Computed values

chromium titanium tantalum nitride (CrTiTaN3) (space group P3m1) by PET-OMat-S (machine-learned potential) => shear modulus (Hill average) 113.4 GPa, Young's modulus (Hill average) 296.3 GPa, elastic constant C11 427.0 GPa, elastic constant C12 166.9 GPa, elastic constant C13 196.1 GPa, elastic constant C33 332.7 GPa
LuIn2Al (space group P4/mmm) by PET-MAD-S 1.6 (machine-learned potential) => shear modulus (Hill average) 35.36 GPa, Young's modulus (Hill average) 89.78 GPa, elastic constant C11 105.1 GPa, elastic constant C12 47.66 GPa, elastic constant C13 43.85 GPa, elastic constant C33 103.5 GPa
NaYZr2O6 (space group Fm-3m) by GGA-PBE => shear modulus (Hill average) 78.15 GPa, Young's modulus (Hill average) 201.7 GPa, energy relative to the Amm2 structure 190.3 meV/atom
TlCN2 (space group P6_3/mmc) by PET-OMAD-S (machine-learned potential) => shear modulus (Hill average) 13.25 GPa, Young's modulus (Hill average) 36.14 GPa, elastic constant C11 52.85 GPa, elastic constant C12 32.97 GPa, elastic constant C13 35.18 GPa, elastic constant C33 104.2 GPa
ordered InP0.4As0.4Sb0.2 (space group R3m) by SevenNet-0 (machine-learned potential) => shear modulus (Hill average) 15.67 GPa, Young's modulus (Hill average) 41.80 GPa, elastic constant C11 63.78 GPa, elastic constant C12 30.51 GPa, elastic constant C13 29.64 GPa, elastic constant C33 70.46 GPa
aluminum phosphide (AlP) (space group Pa-3), cell parameters taken from AlAs by GGA-PBEsol => shear modulus (Hill average) 45.46 GPa, Young's modulus (Hill average) 104.3 GPa, elastic constant C11 109.2 GPa, elastic constant C12 19.21 GPa, elastic constant C44 45.77 GPa
Al2NP (space group R3m) by DFT-LDA => shear modulus (Hill average) 59.87 GPa, Young's modulus (Hill average) 153.2 GPa, elastic constant C11 192.6 GPa, elastic constant C12 64.54 GPa, elastic constant C13 65.27 GPa, elastic constant C33 281.7 GPa
CdSnN2 (space group P-4m2), on the lattice of ZnSnN2 by PET-OMat-S (machine-learned potential) => shear modulus (Hill average) 34.43 GPa, Young's modulus (Hill average) 98.10 GPa, elastic constant C11 295.1 GPa, elastic constant C12 162.9 GPa, elastic constant C13 205.4 GPa, elastic constant C33 224.3 GPa